Computed values

tetragonal rutile SnO2, Ga_{Sn}-Zn_{Sn}, charge -2, spin 1/2, about Cs symmetry, nucleus: Sn with 6 O at 2.01 to 2.09 Å, 4.74 Å from the atom with the most spin by HSE (remark: the isotropic part lacks core polarization) => isotropic ¹¹⁹Sn hyperfine coupling a 18.3 MHz, axial ¹¹⁹Sn hyperfine coupling b (A∥ = a + 2b) 0.43 MHz